{"formula": "2H-WS2", "sg": "P63/mmc", "case": "Mg(W)", "xc": "r²SCAN+rVV10 with HSE06 band edges", "remark": "further charges may be stable", "zero-phonon line energy E_ZPL for capture of a hole by the defect with charge -2 [eV]": 0.93, "reorganisation energy λ for hole capture by a centre of charge -2 [eV]": 0.04, "vertical emission energy for radiative hole capture by the -2 state [eV]": 0.89, "free-to-bound emission linewidth at 300 K (hole capture in charge state -2) [eV]": 0.11}
{"formula": "MgAl2S4", "sg": "R-3m", "case": "Al(i)", "xc": "r²SCAN+rVV10 with HSE06 band edges", "remark": "further charges may be stable", "(3+/2+) defect level above the top of the valence band [eV]": 0.98, "(3+/2+) defect level below the bottom of the conduction band [eV]": 2.00, "(2+/+) defect level above the top of the valence band [eV]": 1.13, "(2+/+) defect level below the bottom of the conduction band [eV]": 1.85}